crystal  symmetry  theory  G-modulus [GPa]  Young's modulus [GPa]  measured
2H-CuScO₂  P6₃/mmc, #194  DFT-r2SCAN  49  133  -
CaAlO(BO₃)  Pccn, #56  DFT-r2SCAN  28  77  -
zinc-blende LiCl  -  DFT-r2SCAN  9  25  LiCl (Fm-3m): shear modulus = 19.3 GPa; LiCl (NaCl structure, Fm-3m): Young's modulus = 47.97 GPa (polycrystal, 298 K, Voigt-Reuss-Hill average of single-crystal constants, from single-crystal elastic constants)
AcOI  P4/nmm, #129  r2SCAN+rVV10  23  54  -